Computed values

With HSE06@PBE, we obtain for Al4P3As (Amm2, #38) a calculated largest energy gap near the Fermi level of 2.051 eV and a calculated ε(lowest unoccupied) − ε(highest occupied) of 2.051 eV. Calculations on the (10-10) surface of 6H-ZnS (P63mc) (11.1 Å film) with PET-OMat-S (machine-learned potential) yield an E_surf of 0.7 J/m². Calculations on a two-dimensional (2D) nanosheet of AgCrP2Se6 (C2, #5) (2-layer stack) with r²SCAN yield an electron affinity of 4.6 eV. With PBE+D3(BJ), we obtain for the (100) Li2Sr2CTe surface (Pmn2_1, #31) (slab thickness = 4.1 Å) (remark: doubtful: it includes the strain energy of another functional's geometry) an E_surf of 0.7 J/m². With GGA-PBE, we obtain for the (010) surface of Ru2PAs (Pmc21) (6.5 Å film) a calculated energy gap of 0.0 eV. With GGA-PBE, we obtain for BaSeS (Cc, #9) a unit-cell parameter a of 9.533 Å, a lattice parameter b of 4.942 Å and a cell length c of 9.315 Å. Calculations on Hf2Zr2CN3 (Cmmm, #65) with PBE+SOC (remark: doubtful: it includes the strain energy of another functional's geometry) yield an E_f of -1.6 eV/atom. With GGA-PBEsol, we obtain for the (100) TaNb3V2C6 surface (C2/m, #12) (slab thickness = 13.8 Å) an E_surf of 3.3 J/m². Calculations on a two-dimensional (2D) nanosheet of TiFeI6 (R3, #146) (1-layer) with LDA yield a workfunction of 5.4 eV. Calculations on a sheet of gamma-InSe (R3m) (2 layers) with HSE yield a calculated lowest direct bandgap of 1.815 eV. Measurements on bulk InSe (rhombohedral, R3m) find a smallest direct gap of 1.35 eV. With GGA-PBEsol, we obtain for IrAl3 (Pm-3m) a volume of 14 A^3/atom. With LDA, we obtain for In_Mg (next to 10 Mg and 2 Sb) in Mg6CuSb (Amm2, #38) (dopant: In, 8.33%) a DOS near EF (about ±0.4 eV) of 0.356 states/eV per atom.